crystal  space group  system  functional  integrated p spin density inside the atomic PAW sphere [electrons]
α-quartz silicon dioxide  P3<sub>2</sub>21, No. 154  C-vacancy pair (C<sub>Si</sub>–V<sub>O</sub>), charge -1, spin 1/2, about C1 symmetry, nucleus: O with 1 C at 1.38 Å and 1 Si at 1.64 Å, 1.38 Å from the atom with the most spin  DFT-HSE06  0.043